First-principles data

Within r²SCAN+rVV10, the etch step *InF + *O + HF(g) + H2O(g) → *InF-F + *O-H + H2O(g) (HF splitting its H-F bond over InF and O, with H2O as the proton's relay) on fluorinated (111) facet of bixbyite-phase In₂O₃ with 3.4 bridge-bonded F per nm² (at a site with one In that starts bonded to O at 2.15, O at 2.16, O at 2.20, O at 2.25, O at 2.27 and F at 2.28 Å, 1.78 nm² cell) (remark: not checked against measurements; no saddle was found; other bonds change too; the barrier from the intact adsorbed state is unknown; the path is probably at a poor site) is found to have an overall barrier (largest rise from any state to a later one, desorption included) of 0.52 eV.
The reaction O-SiMe2(NMe2)* + OH → O-SiMe(NMe2)(CH2)* + H2O (hydrogen abstraction by a radical; following O-H* + SiMe2(NMe2)2 → O-SiMe2(NMe2)* + HNMe2; the grafted Si is bonded to one O of the surface) on α-cristobalite SiO2(101) with 4.9 single silanols per nm² (1.63 nm² cell) was studied in RPBE//r²SCAN+rVV10 (remark: not checked against measurements; no saddle was found), where its overall barrier (largest rise from any state to a later one, desorption included) equals 0.00 eV.
The etch step *ReBr + *Br → ReBr2(g) (the Re is an adatom, and takes Br from the terrace) on Re(0001) with 3.8 Br/nm² on the terrace (1.05 nm² cell) was studied in r²SCAN+rVV10 (remark: not checked against measurements; a higher saddle may lie on the way; the open-shell product is less sure), where its overall barrier (largest rise from any state to a later one, desorption included) equals 6.06 eV.
Within r²SCAN+rVV10 on rescaled rev-vdW-DF2 geometries, carbon ingress at the (100) face of iridium (1.7 C atoms/nm², from its most stable site on the surface to that up to 2.15 Å deep) (remark: the real surface reconstructs, unlike this one) is found to have an overall barrier (without zero-point energy) of 2.79 eV.